Computed values

Q: What does r2SCAN+rVV10 give for rhombohedral Hg-Sn-Bi compound HgSnBi2 in R-3m, no. 166?
A: The volume-normalized absorption cross section of a small nanosphere in water (400–700 nm) is 5.6 μm²/μm³ and the volume-normalized absorption cross section of a small nanosphere in water (700–1350 nm) is 1.3 μm²/μm³.